| Crystal | Case | Theory | Remark | E<sub>seg</sub> relative to a substitutional site in bulk Cu (negative if bound) [eV] |
|---|---|---|---|---|
| Hf at the Cu Σ3 (112)[1-10] symmetric tilt GB (fcc) | substitutional at the most open Cu site, one solute per 0.63 nm² | r²SCAN | this method missed its lab check | -0.41 |